Computed values

formula	space group	system	functional	remark	result
Pd2Si	P31m	As substituting for Si (site 2 of 2), 1 in 9	PBEsol	-	DOS near E$_F$ (about ±0.4 eV) 0.197 states/eV per atom
Hf3Zr3NiBi2	P31m	neutral Hf vacancy, 27-atom cell	v2-sregTM	-	DOS near E$_F$ (about ±0.4 eV) 0.808 states/eV per atom
IrSn	P-3m1	Mg substituting for Sn, 1 in 18	HSE06	-	DOS near E$_F$ (about ±0.4 eV) 0.305 states/eV per atom
LaAg$_2$SnGe	I4mm, no. 107	Ga$_{\mathrm{Ge}}$ center, 1 in every 5 substituted	MS1	-	DOS near E$_F$ (about ±0.4 eV) 0.286 states/eV per atom
ScCu$_5$	F$\bar{4}$3m, no. 216	-	r2SCAN	-	DOS near E$_F$ (about ±0.4 eV) 0.518 states/eV per atom
Y4FeGe8	Pmm2	Si substituting for Ge (site 1 of 8), 1 in 16	r2SCAN	-	DOS near E$_F$ (about ±0.4 eV) 0.417 states/eV per atom; electron spin polarization in an energy window around E$_F$ -16.11 %
HfNiAl$_5$	P4/mmm, no. 123	Sc$_{\mathrm{Hf}}$ center, 1 in every 4 substituted	r2SCAN	-	DOS near E$_F$ (about ±0.4 eV) 0.328 states/eV per atom
Ti$_3$Pt	Pm$\bar{3}$n, no. 223	Be$_{\mathrm{Pt}}$ center, 1 in every 8 substituted	SOGGA	-	DOS near E$_F$ (about ±0.4 eV) 1.180 states/eV per atom
ScHf$_3$N$_4$	Pm$\bar{3}$m, no. 221	-	LAK	-	DOS near E$_F$ (about ±0.4 eV) 0.273 states/eV per atom
Mo12PtGe3	Pmmm	Ga substituting for Ge (site 2 of 2), 1 in 6	r²SCAN+SOC	-	DOS near E$_F$ (about ±0.4 eV) 0.509 states/eV per atom
Zr2Te	C2/m	neutral Zr vacancy (next to 5 Te and 8 Zr), 36-atom cell	PBEsol	-	DOS near E$_F$ (about ±0.4 eV) 0.883 states/eV per atom
Nb3Zn	Pm-3n	neutral Nb vacancy, 32-atom cell	HSE12s	-	DOS near E$_F$ (about ±0.4 eV) 0.925 states/eV per atom
Nb14RuPt	Cmmm	neutral Pt-on-Nb antisite (site 2 of 6), 32-atom cell	r2SCAN	-	DOS near E$_F$ (about ±0.4 eV) 0.795 states/eV per atom
Co5Al6	C2/m	Fe substituting for Co (14-fold site), 1 in 15	HSE06	-	DOS near E$_F$ (about ±0.4 eV) 0.247 states/eV per atom
CsCl-type YbZn	-	-	HSE06	-	DOS near E$_F$ (about ±0.4 eV) 0.552 states/eV per atom
Nb4Rh4AsP3	Pm	-	PBEsol	-	DOS near E$_F$ (about ±0.4 eV) 0.640 states/eV per atom; isotropic shear modulus μ (Hill approximation) 91.40 GPa; aggregate Young's modulus Y (VRH) 244.2 GPa; highest Γ-point phonon frequency of the simulation cell 401.0 cm⁻¹; ΔH$_{mix}$ relative to NbRhP (Pnma) and NbRhAs (Pnma) 2.219 meV atom⁻¹; Voigt-Reuss-Hill Poisson ratio ν$_{VRH}$ 0.336
ScNi6Ge4	P-6m2	Si substituting for Ge (9-fold site), 1 in 12	HSE03	-	DOS near E$_F$ (about ±0.4 eV) 0.397 states/eV per atom
Sc$_2$Se	I4/mmm, no. 139	-	rMS-RPBEl	-	DOS near E$_F$ (about ±0.4 eV) 0.762 states/eV per atom
Cd$_5$SSe$_4$	I4/m, no. 87	-	PBEsol	-	DOS near E$_F$ (about ±0.4 eV) 0.308 states/eV per atom
Nb$_4$Mo$_3$Rh	Pmmm, no. 47	W$_{\mathrm{Nb}}$ center (next to 4 Mo and 4 Rh), 1 in every 16 substituted	mBEEF	-	DOS near E$_F$ (about ±0.4 eV) 0.658 states/eV per atom
La2PdPtPAsO2	Pmm2	-	r2SCAN	-	DOS near E$_F$ (about ±0.4 eV) 0.374 states/eV per atom; ΔH$_{mix}$ relative to La$_2$Pd$_2$PAsO$_2$ (P4mm) and La$_2$Pt$_2$PAsO$_2$ (P4mm) -10.89 meV atom⁻¹
Mg$_{14}$ZrAl	Amm2, no. 38	Cd$_{\mathrm{Mg}}$ center (site 7 of 7), with 1.79% cadmium	PBEsol	-	DOS near E$_F$ (about ±0.4 eV) 0.491 states/eV per atom
Mg$_3$IrAu$_2$	P4/mmm, no. 123	Zn$_{\mathrm{Mg}}$ center (next to 4 Au, 4 Ir and 6 Mg), 1 in every 12 substituted	r2SCAN	-	DOS near E$_F$ (about ±0.4 eV) 0.273 states/eV per atom
Ca$_5$Pd$_2$	P$\bar{1}$, no. 2	-	MS-PBEl	-	DOS near E$_F$ (about ±0.4 eV) 0.577 states/eV per atom
YbRu$_2$P$_2$	I4/mmm, no. 139	-	HSE06	-	DOS near E$_F$ (about ±0.4 eV) 0.273 states/eV per atom
delta′-niobium nitride	P6$_3$/mmc, no. 194	Ge$_{\mathrm{Nb}}$ center, 1 in every 18 substituted	PBEsol	-	DOS near E$_F$ (about ±0.4 eV) 0.263 states/eV per atom
CaNi$_2$RuO$_6$	R3, no. 146	neutral He$_{\mathrm{i}}$ center, periodic cell with 40 atoms	TM	doubtful: the cells may be in different spin or electronic states, so their differences needn't come from the stated change	DOS near E$_F$ (about ±0.4 eV) 0.391 states/eV per atom; electron spin polarization in an energy window around E$_F$ -8.55 %; total spin magnetic moment of the cell 18.17 Bohr magnetons
Sr$_8$RhAu$_2$	C2/m, no. 12	-	PBEsol	-	DOS near E$_F$ (about ±0.4 eV) 0.687 states/eV per atom
LaInAl	P31m	neutral In vacancy, 27-atom cell	r2SCAN	-	DOS near E$_F$ (about ±0.4 eV) 0.594 states/eV per atom
Y$_4$GeBi$_2$Te	P2/m, no. 10	-	optPBE-vdW	-	DOS near E$_F$ (about ±0.4 eV) 0.226 states/eV per atom
RuRh$_7$	Fm$\bar{3}$m, no. 225	-	PBEsol	-	DOS near E$_F$ (about ±0.4 eV) 1.280 states/eV per atom
Ta$_2$NbW$_5$Ge$_2$Si$_{14}$	Amm2, no. 38	two solute atoms near each other	HSE03	-	DOS near E$_F$ (about ±0.4 eV) 0.203 states/eV per atom